## In substituting for one Rh atom at a depth of 4.3 Å in Al/Rh-terminated RhAl(110)
r2SCAN+rVV10 on rescaled rev-vdW-DF2 geometries results
remark: the same calculation in rev-vdW-DF2 missed its lab check on pure metals
substitution energy of In for Rh (In referenced to gas-phase InH3 minus 3/2 H2, Rh to solid Rh): 2.05 eV

## indium gallium zinc oxide (space group R3m, No. 160), Sb dopant on a Zn site
G0W0@r2SCAN + r2SCAN relaxation energies results
remark: a charge may not be stable; the host's gap may be too narrow; not converged with the cell's size; not checked against measurements
E(+1/+2) - E_VBM: 2.72 eV

## a single Mo adatom on Ru(0001) with Pb in a quarter of its top layer
transition-state theory on RPBE with PBEsol's prefactor results
remark: not checked against measurements; the adatom is metastable, as it's lower once it enters or rearranges the surface; the added element's arrangement is assumed
single-path hopping rate in the most favourable direction at 25 °C: 6.1e-18 s⁻¹
single-path hopping rate in the most favourable direction at 100 °C: 6e-12 s⁻¹
single-path hopping rate in the most favourable direction at 250 °C: 4e-05 s⁻¹
single-path hopping rate in the most favourable direction at 400 °C: 0.25 s⁻¹

## clean W(110) surface, Si atom (in C3H9Si; bonded to 3 C, and to 3 W of the surface) of reacted SiHMe3 (split into C3H9Si (on W) and H (on W)), areal coverage of 0.88 per square nanometer
PBEsol ΔSCF on r2SCAN+rVV10 geometries results
remark: not checked against measurements; other products may be lower
core-level Si 2p3/2 binding-energy shift (relative to Si bonded to H and 3 C in gaseous SiHMe3, after adding the adsorbate-free surface's work function): -1.14 eV

## Mo(110) with 5.4×10¹⁴ cm⁻² Cl adsorbed on the terrace, etch step *MoCl2 + *Cl → MoCl3(g) (the Mo is an adatom, and takes Cl from the terrace), A = 1.12 nm² per surface cell
r2SCAN+rVV10 results
remark: not checked against measurements; the open-shell product is less sure
overall barrier including desorption (largest rise from any state to a later one): 5.10 eV

## H-terminated Si0.5Ge0.5(100)-(2×1) (one H per dimer atom), Si atom (in SiH2; bonded to 2 H, and to Si and Ge of the surface) of reacted SiH2 (inserted into a surface Ge-Si bond), areal coverage of 0.82 per square nanometer
r2SCAN+rVV10 results
remark: one random arrangement of the alloy; other products may be lower
bond length d(Si-H): 1.49 Å
Si–Si(surface) bond distance: 2.34 Å
r(Si_ads–Ge_surf): 2.38 Å
Δz above the uppermost heavy atom of the adsorbate-free surface: 1.5 Å

## the gas-phase dissociative ionization e⁻ + TaCl3(OiPr) → TaCl3 + OiPr⁺ (rearranged) + 2 e⁻
PBE0-D3(BJ)//ωB97X-D3(BJ) results
remark: not checked against measurements; a ground state's spin is unsure
0 K thermochemical limit for the reaction: 10.23 eV

## gas-phase dissociation AlH(vinyl) → Al(vinyl) + H
CCSD(T)//ωB97X-D3(BJ) results
remark: not checked against measurements
BDE(0 K): 1.93 eV

## gaseous GaH(OMe), name: hydrido(methoxo)gallium
ωB97M-V without VV10//ωB97X-D3(BJ) results
permanent dipole moment (PDM): 1.30 D

## RhB (space group P63/mmc)
r2SCAN results
unit-cell edge length a: 3.3615 Å
lattice constant c: 4.1271 Å
experiment: a = 3.309, c = 4.224 Å (hexagonal)

## amorphous SiO2 with 4.1 OH/nm², reaction APTES → C9H22NO3Si* + H* (by N-H scission, opening one of the surface's Si-O bonds; APTES = (3-aminopropyl)triethoxysilane), slab cell with a surface area of 1.45 nm²
optB88-vdW//r2SCAN+rVV10 results
remark: not checked against measurements; one patch of a glass that a learned potential made; the slab has a lower form
ΔE_rxn (separated reactants → adsorbed products): -1.49 eV

## CuAl2 (space group I4/mcm), Cr on Al's site
PBEsol + defect scattering theory results
remark: not checked against measurements; the functionals differ widely
orientationally averaged specific residual resistivity (dilute limit): 8.98 μΩ cm per at.%

## HZO (space group Cmmm, No. 65), B interstitial defect, each chemical potential set to the energy per atom of the pure element
HSE06 results
remark: a lower state may be missing; not checked against measurements
defect formation energy at mid-gap: -1.79 eV
lowest-formation-energy charge state at midgap: 3 e
E_form at the VBM (q = +3): -9.77 eV
E_form at the VBM (q = -3): 17.97 eV

## amorphous Al2O3 with 7.2 OH/nm², reaction SiCl4 → SiCl3* + Cl*, slab cell with a surface area of 1.11 nm²
r2SCAN+rVV10 results
remark: this method missed its lab check on barriers; a higher saddle may lie on the way; includes a surface proton's move; one patch of a glass that a learned potential made; other bonds change too; the slab has a lower form
reaction barrier from the adsorbed state: 0.20 eV

## amorphous In-Ga-Zn oxide (In:Ga:Zn = 1:3:2), O atom (neighbours Ga at 1.85 Å (which has 4 O), Ga at 1.87 Å (4 O), Zn at 2.14 Å (3 O), Zn at 2.31 Å (4 O); 2.53 Å from the defect) at an O vacancy (charge 0; the missing O was bonded to 1 Ga and 3 Zn; nearest metals Zn at 1.4 Å, Ga at 1.6 Å, Zn at 2.0 Å, Zn at 2.0 Å and Ga at 3.1 Å)
HSE06 on r2SCAN geometries results
remark: such values missed their lab check; a learned potential made the glass
¹⁷O quadrupolar coupling constant C_Q: 3.99 MHz
ηQ: 0.69

## gaseous ReO2(OH), name: hydroxodioxorhenium
ωB97M-V//ωB97X-D3(BJ) results
remark: not checked against measurements
first vertical ionization energy: 9.78 eV
adiabatic ionisation energy: 9.58 eV
EA_v: 1.28 eV
adiabatic electron affinity EA_ad: 1.88 eV

## clean monoclinic HfO2(-111) slab, surface Hf atom (bonded to 6 O, and to C of the adsorbate; 0.9 Å below the adsorbate-free surface's top heavy atom) beside intact adsorbed ZnEt2, areal coverage of 0.76 per square nanometer
r2SCAN ΔSCF on r2SCAN+rVV10 geometries results
remark: its lab check passed, but had no case like this; less sure for a transition metal in a compound
EB(Hf 4f7/2) − EB(substrate Hf 4f7/2): 0.02 eV
initial-state part of BE(Hf 4f7/2) − BE(substrate Hf 4f7/2): 0.00 eV
Hf 4f7/2 core-level shift from the substrate line (final-state part only): 0.02 eV

## silicon (space group Fd-3m, No. 227), ordered alloy formed by replacing 1 out of every 32 Si atoms with As, neutral Si31As supercell, space group I-43m, uniaxial tension along [111], all other stress components relaxed
PBEsol results
σ_true (tension, ε = 1%): 1.40 GPa
σ_true (tension, ε = 2.5%): 3.62 GPa
σ_true (tension, ε = 5%): 7.47 GPa
σ_true (tension, ε = 7.5%): 11.2 GPa
σ_true (tension, ε = 10%): 14.4 GPa
σ_true (tension, ε = 12.5%): 16.8 GPa

## the gas-phase dissociative ionization e⁻ + c-C4H2F6 → C4HF6 (SMILES FC1(F)[CH]C(F)(F)C1(F)F) + H⁺ + 2 e⁻, parent molecule: 1,1,2,2,3,3-hexafluorocyclobutane
PBE0-D3(BJ)//ωB97X-D3(BJ) results
0 K thermochemical limit for the reaction: 17.89 eV

## gaseous NiFCl, name: chlorofluoronickel
B2GP-PLYP-D3(BJ)//ωB97X-D3(BJ) results
remark: not checked against measurements
first vertical ionization energy: 11.88 eV
EA_v: 2.97 eV
adiabatic electron affinity EA_ad: 3.05 eV
first VDE of the corresponding monoanion: 3.20 eV

## aqueous-phase Si–O bond cleavage by H2O, aided by H3PO4, in the SiO_xN_y model cluster Si(OSiH3)2(NH2)-OSiH3, microsolvated by 3 extra waters, 1 mol/L etchant, associative route
ωB97M-V/C-PCM//B3LYP-D4 results
remark: this method missed its lab check
overall free-energy barrier ΔG‡ (25 °C, largest climb from the reactants or any earlier minimum): 39.5 kJ/mol
log10 of the reaction rate per bond in 1/s from the Eyring equation at 25 °C with 1 M etchant: 5.9

## Si-N bond scission by aqueous HCl in Si(NH2)3-N(SiH3)2 (a model cluster for Si3N4), 3 more waters included explicitly, 1 mol dm⁻³ etchant with its components already associated, proceeds directly with no adduct
B3LYP-D4/C-PCM results
remark: this method missed its lab check; probably overstates the barrier, as another protonated group would leave first; ωB97M-V's Si-N barriers are far below those from measured etch rates
Gibbs free energy at 25 °C of the upper point relative to the lower point (points taken from the ωB97M-V barrier): 153.0 kJ/mol

## a-InGaZnO (In:Ga:Zn = 3:1:2), In atom (bonded to 5 O; 4.00 Å from the defect) at an O vacancy (charge 0; the missing O was bonded to 2 In and 1 Ga; nearest metals In at 1.7 Å, In at 1.9 Å, Ga at 2.3 Å, In at 3.3 Å and In at 3.7 Å)
LAK on r2SCAN geometries results
remark: such values missed their lab check, which had only other elements; a learned potential made the glass; it may ionize in a larger cell
C_Q (e²qQ/h) of ¹¹⁵In: -203 MHz

## a-InGaZnO (In:Ga:Zn = 2:1:2), O atom (bonded to 2 In, 1 Ga and 1 Zn at 1.90 to 2.26 Å), defect-free quenched configuration #4
HSE06 on r2SCAN geometries results
remark: such values missed their lab check; a learned potential made the glass
¹⁷O quadrupolar coupling constant C_Q: 1.03 MHz